DFT results

Mg3Ru3Ga2B in P31m, Pb substituting for Mg, 1 in 9 by r2SCAN -> energy of substitution 1.7 eV
tetragonal Co2 Ge2 Pd1 Pt1 in P4mm, No. 99, Ga substituting for Ge (next to 4 Co, 1 Pd and 4 Pt), site fraction 1/8 by EV93 -> density of states within about 0.4 eV of the Fermi energy 0.825 states/eV per atom, near-E_F spin polarization -62.36 %, net magnetic moment of the simulation cell (spin only) 6.775 Bohr magnetons, maximum local spin moment 1.206 Bohr magnetons